First-principles data

With HISS, we obtain for an O vacancy with 2 N in place of 2 O beside it near the interface of orthorhombic HfO2(100) on amorphous SiO2 (orthorhombic HfO2 side, distance to interface 1 = 0.7 Å) (remark: one site in one model; involves a charge at which two N have bonded as N2 or its anion; the defect moves or rebonds away from this site; includes a wider rearrangement of the stack; the same calculation in HSE06 missed its lab check) a CTL (+4/+3) relative to the o-HfO2 VBM of 2.89 eV and a CTL (+3/0) relative to the o-HfO2 VBM of 4.17 eV.

Calculations on the reaction O-Sc(C5H5)2* + H2O → O-Sc(C5H5)(OH)* + CpH (co-reactant's ligand exchange; following O-H* + ScCp3 → O-Sc(C5H5)2* + CpH; the grafted Sc is bonded to one O and one OH of the surface) on α-cristobalite SiO2(101) with a single-silanol density of 4.9 nm⁻² (simulation box cross-sectional area: 1.63 nm2) with r²SCAN+rVV10 yield a Sc-C distance at the transition state (a bond that the reaction breaks, longest of 5) of 2.96 Å and a lower limit of the transition-state imaginary vibrational frequency of 763 cm-1.

Calculations on one N2 molecule in amorphous ZrSiO4 (at one cell's bottleneck, in a ring of 3 Zr, 4 Si and 7 O atoms, centred 1.59 Å from the nearest atom of the undisturbed glass, closest contact N to O 2.41 Å, at the transition state) with r²SCAN+rVV10 (remark: a learned potential made the glass) yield a highest harmonic frequency of the guest (host atoms fixed) of 2480 cm-1, a 2nd largest harmonic wavenumber of the guest species with the host immobilized of 390 cm-1, a rigid-host harmonic frequency ω of guest mode 3 (in descending order of frequency) of 300 cm-1, a rigid-host harmonic frequency ω of guest mode 4 (in descending order of frequency) of 210 cm-1 and a rigid-host harmonic frequency ω of guest mode 5 (in descending order of frequency) of 150 cm-1.

Calculations on the lithium–lanthanum complex (Li_i–La_Hf) in baddeleyite-type HfO2 (charge +1, spin 1/2, about C1 symmetry, nucleus: La with 7 O at 2.23 to 2.47 Å, part of the defect, 4.44 Å from the atom with the most spin) with r²SCAN on HSE06 geometries yield a site spin magnetisation (Voronoi-cell integration) of 0.013 electrons.

With ωB97M-V/C-PCM//B3LYP-D4 with no outer waters and a literature proton hydration energy, we obtain for the dissociation of aqueous [ScF3(H2O)3] into H⁺ and [ScF3(OH)(H2O)2]⁻ (remark: the same calculation in ωB97M-V/SMD missed its lab check) a pK_a at 25 °C of 8.3.

Calculations on Tc on Al's site in wurtzite AlN (space group P63mc) (charge -2, spin 2, about Cs symmetry, nucleus: Al with 4 N at 1.82 to 1.91 Å, 3.01 Å from the atom with the most spin, mean of 2 alike) with HSE (remark: the isotropic part lacks core polarization) yield a smallest-magnitude principal component of A(²⁷Al) of 2.47 MHz, a principal ²⁷Al hyperfine coupling of second-largest magnitude of 3.38 MHz and an aluminum-27 A-tensor principal value with the largest magnitude of 4.32 MHz.

Calculations on gaseous GeCl3(OSiH3) (name: trichloro(siloxy)germane) with G0W0@ωB97X-D3(BJ)//ωB97X-D3(BJ) (remark: not checked against measurements) yield a binding energy of occupied level 10, counted from the highest, with levels of like energy grouped of 25.5 eV, a binding energy of occupied level 11, counted from the highest, with levels of like energy grouped of 26.6 eV and a binding energy of occupied level 12, counted from the highest, with levels of like energy grouped of 31.2 eV.

With PBEsol ΔSCF on r²SCAN+rVV10 geometries, we obtain for a surface Zr atom (bonded to 6 O, and to F of the adsorbate; 1.1 Å below the adsorbate-free surface's top heavy atom; one of 2 alike) beside intact adsorbed hexafluorobutadiene on clean m-ZrO2(-111) (θ = 0.75 nm⁻²) (remark: its lab check passed, but had no case like this; its calibration, in a metal, may not carry over; at best metastable, as a reacted form is lower; less sure for a transition metal in a compound) a Zr 3d5/2 binding energy (referenced to the vacuum level of the adsorbate-free surface, calibrated to one measured line) of 186.55 eV.

With r²SCAN+rVV10 with HSE06 band edges, we obtain for phosphorus on the aluminum site (P_Al) in ordered AlSb0.75As0.25 (space group P-43m) (ordered alloy, at the chemical-potential limit that minimizes the defect formation energy, μ_P = -0.98 eV and μ_Al = -0.48 eV referenced to the elements) (remark: not checked against measurements) a charge-state +2 formation energy (E_F at the VB maximum) of 1.72 eV, a charge-state +1 formation energy (E_F at the VB maximum) of 2.00 eV, a charge-state 0 formation energy (E_F at the VB maximum) of 2.69 eV, a charge-state -2 formation energy (E_F at the VB maximum) of 6.21 eV and a formation energy for E_F in the middle of the band gap of 2.69 eV.

Calculations on an O atom (neighbours Zn at 1.95 Å (which has 4 O), In at 2.17 Å (3 O), In at 2.19 Å (5 O), In at 2.25 Å (5 O); 2.82 Å from the defect) at an O vacancy holding one H (charge 0; as H on metal; the missing O was bonded to 4 In; nearest metals In at 2.2 Å, In at 2.3 Å, In at 2.6 Å, In at 2.7 Å and Ga at 3.6 Å) in low-density a-InGaZnO4 model with ρ = 5.53 g·cm⁻³ with r²SCAN (remark: a learned potential made the glass; this form is never the stable one in HSE06) yield a s-orbital spin population in the atom's PAW sphere of 0.010 electrons and a l = 1 projected spin population in the atom's PAW augmentation sphere of 0.092 electrons.

With r²SCAN+rVV10//rev-vdW-DF2, we obtain for the ligand-loss step Al(CH3CH(CH2)CH3)3Cl(ad) → Al(CH3CH(CH2)CH3)2Cl(ad) + CH3CH(CH2)CH3(ad) on the Al-terminated Ni2Al3(10-11) slab (remark: this method puts whole depositions too far uphill) a ΔE of reaction with adsorbates at infinite separation of -0.87 eV.

With HSE, we obtain for the fluorine–aluminum complex (F_i–Al_Si) in 4H-SiC (space group P6_3mc) (S = 1/2 defect in 4H, Q = -1, occupying Si_h, ~C1 symmetry) (remark: this charge is never the stable one) a spin population summed over all Al atoms of 0.05 electrons, a spin population summed over all C atoms of 0.85 electrons, a spin population summed over all F atoms of 0.06 electrons and a spin population summed over all Si atoms of 0.04 electrons.